amorphous InGaZnO4 (cooled at 270 K/ps), O atom (bonded to 1 In and 3 Zn at 1.94 to 2.13 Å), defect-free, quenched sample 1 by r2SCAN (remark: such values missed their lab check; a learned potential made the glass) → C_Q (e²qQ/h) of ¹⁷O -2.23 MHz, asymmetry ηQ of the quadrupole coupling tensor 0.76
amorphous In-Ga-Zn-O (In:Ga:Zn = 1:4:1), 21 non-hydroxyl O atoms (those within 4 Å of the defect) at an O vacancy holding two H (charge +2; as one H on metal and a hydroxyl; the missing O was bonded to 3 Ga; nearest metals Ga at 1.8 Å, Ga at 2.4 Å, Ga at 2.8 Å, Ga at 2.9 Å and Ga at 3.1 Å) by r2SCAN (remark: not checked against measurements; a learned potential made the glass; without the cell's charged background, about 0.2 eV higher per unit of positive charge) → initial-state contribution to the mean oxygen 1s binding-energy shift from the same atoms in the absence of the defect 0.14 eV
post-reaction complex of the ligand exchange TaCl5 + AlH3 → TaHCl4 + AlH2Cl in the gas phase, singlet state by ωB97X-D3(BJ) → MBO of the extra Cl–Al bond between the two reactants 0.70, total Hirshfeld charge of the reactant 1 fragment -0.05 e
H3O⁺-assisted hydrolysis of SiF3–OSiH3 (a cluster mimicking SiO2) at the Si–O bond in water, associative pathway, 3 additional explicit waters, etchant concentration 1 mol/L by ωB97M-V/SMD//B3LYP-D4 (remark: this method missed its lab check; probably too high, as the hydronium must stay beside the bond) → Gibbs free energy of the reactant complex relative to the separated reactants at 25 °C 34.6 kJ/mol, Gibbs free energy of the first transition state (Si-O bond formation and H transfer) relative to the separated reactants at 25 °C 56.7 kJ/mol, relative free energy ΔG of the adduct IM1 at 25 °C (separated reactants taken as zero) 49.6 kJ/mol, TS2 free energy referenced to the free reactants (H-transfer step, T = 25 °C) 67.0 kJ/mol, free energy of intermediate 2 (an adduct) with respect to the isolated reactants at 25 °C 59.3 kJ/mol, Gibbs free energy of TS3 (H transfer) relative to the separated reactants at 25 °C 60.9 kJ/mol